First-principles data

Task: estimate the r2SCAN+rVV10 result for β-K2SO4.
Answer: single-crystal elastic constant C33 68.6 GPa, single-crystal elastic constant C44 17.3 GPa and single-crystal elastic constant C66 23.0 GPa